TaNbAl4 (P2) by DFT-PBE -> lattice constant a 5.090 Å, lattice constant b 7.051 Å, lattice constant c 8.470 Å, density 6.260 g/cm³, mean distance to the nearest neighbour 2.695 Å, β of the conventional cell 91.90 °
Cr₆PAs₅ (R32, #155) by DFT (r2SCAN) (remark: doubtful: it includes the strain energy of another functional's geometry) -> energy of formation -0.35 eV/atom
PtAg3 (Cmmm) by EAM (force field) -> volume 15.9 Å³/atom
BiSbTe₂ (P3m1, #156), +2.4% uniaxial strain along [1-100], other dimensions held by MACE-MPA-0+D3(BJ) (machine-learned potential) -> energy relative to the unstrained cell 3.177 meV/atom, uniaxial stress, positive in tension 1.266 GPa
SnTiReTe₆ (Cm, #8) by PET-OMat-S (machine-learned potential) -> volume 32.1 Å³/atom
SnGe3Se4, sheet, +1.6% biaxial strain in its plane by DFT-PBE (remark: doubtful) -> electron affinity 3.38 eV
ordered Pb₂SnS₂Te₀.₅Se₀.₅ (Amm2, #38), +1% biaxial strain in the (001) plane by SevenNet-0 (machine-learned potential) -> energy relative to the unstrained cell 1.133 meV/atom, mean in-plane stress, positive in tension 0.623 GPa
Nb₃VC₂N₂ (Cm, #8), -1% uniaxial strain along [001] by DFT (r2SCAN) -> density of states within about 0.2 eV of the Fermi level 0.547 states/eV per atom
Cd2AsBr (P3m1) by optB88-vdW -> shear modulus (Hill average) 6.44 GPa, Young's modulus (Hill average) 17.93 GPa, elastic constant C11 50.32 GPa, elastic constant C12 37.49 GPa, elastic constant C13 13.44 GPa, elastic constant C33 33.89 GPa
Co₂OTe (P3m1, #156), +2.4% uniaxial strain along [11-20] by PET-OMat-S (machine-learned potential) (remark: doubtful: it relaxed to a cell whose proportions differ from the given one's by over 8%) -> volume 17.4 Å³/atom
InS (C2/m, #12) by PBE+D3(BJ) -> density 5.306 g/cm³, mean distance to the nearest neighbour 2.553 Å, lattice constant a 11.69 Å, lattice constant b 3.973 Å, lattice constant c 4.239 Å, β of the conventional cell 110.9 °; vs measured: InS (orthorhombic, Pnnm): density = 5.2 g/cm³ (298 K)
YNbO₄ (P4̄m2, #115) by DFT-PBEsol -> theoretical smallest direct gap 2.103 eV; vs measured: YNbO4 (C2/c): band gap = 4.1 eV